DFT results

Formula & Symmetry & Method & Remark & Result \\
\hline
AlBiMg$_2$O$_6$ & R3, No. 146 & r2SCAN & signs depend on the cell's orientation & piezoelectric charge constant (d$_{11}$) 0.2 pC/N; piezoelectric charge constant (d$_{14}$) -0.2 pC/N; piezoelectric charge constant (d$_{15}$) -2.6 pC/N; piezoelectric charge constant (d$_{22}$) -0.6 pC/N; piezoelectric charge constant (d$_{31}$) 0.8 pC/N; piezoelectric charge constant (d$_{33}$) -1.1 pC/N \\
KLaSe$_4$Si & P2$_1$, No. 4 & HSE06 & - & ε$_{inf}$ 4.90; optical index n 2.21; birefringence magnitude 0.269; sub-bandgap reflectance 0.143; optical polarizability 27.2 Å³ per formula unit \\